formula; symmetry; theory; result
Mg2ZnS3; Cc, no. 9; r2SCAN meta-GGA; B0 65 GPa
LiAlC; Pnma, no. 62; r2SCAN meta-GGA; formation energy from the elements -0.23 eV/atom
barium bismuth titanate (BaBi4Ti4O15); Cmc21, no. 36; r2SCAN+U; formation energy from the elements -2.54 eV/atom
HfTi3N4 (0001) surface; P63/mmc, no. 194; r2SCAN meta-GGA; vacuum work function 5.20 eV